DFT results

MnGaGe in P4/nmm, substitutional lead on the germanium site (Pb_Ge), 12.5% Pb substitution / r2SCAN / cell parameter a: 4.110 Å / cell parameter along the c axis: 5.940 Å / average of the 9 shortest interatomic distances from the doping site: 2.864 Å / volumetric strain based on volume per atom: 5.621 %